Calculated properties

PBEsol gives cubic MnFe7 in Im-3m a resistivity at 300 K of 13.0 μΩ cm.